Computed values

Rh replacing Ru at the peak of the γ-surface path for a 1/3[-12-10] displacement on (10-10) in ruthenium in No. 194 was studied in RPBE on r2SCAN geometries (remark: not checked against measurements; the reference site may not be converged), where its segregation energy (on the site nearest the fault plane, negative if bound) equals -0.115 eV.
Germanium on the gallium site at the (10-10) inversion domain boundary (IDB*) in gallium nitride in No. 186 (in the q = +1 charge state) was studied in r2SCAN (remark: not checked against measurements), where its segregation energy (on the site nearest the fault plane, negative if bound) equals 0.035 eV and its segregation energy (on the lowest site near the fault, negative if bound) equals -0.104 eV.
Interstitial He at the coherent twin boundary on (112) in Nb in Im-3m (after sliding sideways from the ideal structure) was studied in PBEsol on r2SCAN geometries (remark: not checked against measurements; may not be converged with the cell's size), where its segregation energy (on the lowest site in the fault, negative if bound) equals 0.073 eV and its segregation energy (on the lowest site near the fault, negative if bound) equals 0.059 eV.
Within r2SCAN, tungsten on a ruthenium site at an antiphase domain boundary lying on (112) in ruthenium aluminide in No. 221 (displacement vector 1/2[11-1], after lateral displacement from the ideal structure) (remark: not checked against measurements) is found to have a segregation energy (on the site nearest the fault plane, negative if bound) of -1.073 eV.
S on Si's site at the single Shockley stacking fault (3,1) on (0001) in SiC in P63mc (4H polytype, Zhdanov numbers counted towards the Si face, charge 0) was studied in PBEsol on rescaled r2SCAN geometries (VASP) (remark: not checked against measurements; a lower structure may be missing), where its segregation energy (on the site nearest the fault plane, negative if bound, from the bulk's cubic site) equals -0.073 eV.
Within HSE06 on r2SCAN geometries (VASP), the Cr interstitial at an extrinsic (111) SF in germanium in No. 227 (in the q = +1 charge state) (remark: not checked against measurements) is found to have a segregation energy (on the lowest site in or beside the fault, negative if bound) of -0.112 eV.
Within PBEsol on r2SCAN geometries, Ca on Cu's site at the extrinsic stacking fault on (111) in Cu in Fm-3m (remark: not checked against measurements) is found to have a segregation energy (on the site nearest the fault plane, negative if bound) of -0.060 eV.
Within PBEsol on rescaled r2SCAN geometries (VASP), La substituting for Al at the (111) coherent twin boundary in aluminum in No. 225 (remark: not checked against measurements; the reference site may not be converged) is found to have a segregation energy (on the site nearest the fault plane, negative if bound) of -0.152 eV and a segregation energy (on the lowest site near the fault, negative if bound) of -0.156 eV.